DFT results

GaInSr [C2/m]; DFT (r2SCAN); optical absorption per unit volume of a small spherical particle in water between 400 and 700 nm 11 μm²/μm³; optical absorption per unit volume of a small spherical particle in water between 700 and 1350 nm 3.9 μm²/μm³
Mg₃NiY [P2₁/m]; DFT (r2SCAN); optical absorption per unit volume of a small spherical particle in water between 400 and 700 nm 17 μm²/μm³; optical absorption per unit volume of a small spherical particle in water between 700 and 1350 nm 4.4 μm²/μm³
Co₂TaTi [Fm3̄m]; DFT (r2SCAN); optical absorption per unit volume of a small spherical particle in water between 400 and 700 nm 8.9 μm²/μm³; optical absorption per unit volume of a small spherical particle in water between 700 and 1350 nm 6.3 μm²/μm³
Ga₄Pt₄Rh₅ [I4/m]; DFT (r2SCAN); optical absorption per unit volume of a small spherical particle in water between 400 and 700 nm 14 μm²/μm³; optical absorption per unit volume of a small spherical particle in water between 700 and 1350 nm 3.7 μm²/μm³
B₂Ru₅SiTa₂ [P4/mbm]; DFT (r2SCAN); optical absorption per unit volume of a small spherical particle in water between 400 and 700 nm 7.3 μm²/μm³; optical absorption per unit volume of a small spherical particle in water between 700 and 1350 nm 2.6 μm²/μm³
La2Ni3RhSb4 [P-4m2]; DFT (r2SCAN); optical absorption per unit volume of a small spherical particle in water between 400 and 700 nm 18 μm²/μm³; optical absorption per unit volume of a small spherical particle in water between 700 and 1350 nm 6.7 μm²/μm³
GaNPdSr₂ [P2₁/m]; DFT (r2SCAN); optical absorption per unit volume of a small spherical particle in water between 400 and 700 nm 26 μm²/μm³; optical absorption per unit volume of a small spherical particle in water between 700 and 1350 nm 11 μm²/μm³
ordered Rb₀.₅Na₀.₅In₂ [P6/mmm]; DFT (r2SCAN); optical absorption per unit volume of a small spherical particle in water between 400 and 700 nm 13 μm²/μm³; optical absorption per unit volume of a small spherical particle in water between 700 and 1350 nm 3.7 μm²/μm³
Cu5Au6Zn [Immm]; DFT (r2SCAN); optical absorption per unit volume of a small spherical particle in water between 400 and 700 nm 30 μm²/μm³; optical absorption per unit volume of a small spherical particle in water between 700 and 1350 nm 0.99 μm²/μm³
AlMnNiPd [I4̄m2]; DFT (r2SCAN); optical absorption per unit volume of a small spherical particle in water between 400 and 700 nm 22 μm²/μm³; optical absorption per unit volume of a small spherical particle in water between 700 and 1350 nm 6.9 μm²/μm³
CuNY₂ [Cmcm]; DFT (r2SCAN); optical absorption per unit volume of a small spherical particle in water between 400 and 700 nm 18 μm²/μm³; optical absorption per unit volume of a small spherical particle in water between 700 and 1350 nm 7.5 μm²/μm³
LaNiPdGa [P-3m1]; DFT (r2SCAN); optical absorption per unit volume of a small spherical particle in water between 400 and 700 nm 20 μm²/μm³; optical absorption per unit volume of a small spherical particle in water between 700 and 1350 nm 7.0 μm²/μm³